r²SCAN+rVV10 gives Fr2MnI2Cl4 (I4/mmm) a net magnetic moment of 0.3 μB per atom.